Calculated properties

SOGGA predicts that a neutral Ir-on-Pt antisite (next to 6 Ir, 2 Pt and 4 Ti) in Ti2Ir3Pt3 (space group Pmmm) (32-atom cell) has a density of electronic states g(E) within roughly 0.4 eV on either side of the Fermi level of 0.468 states/eV per atom.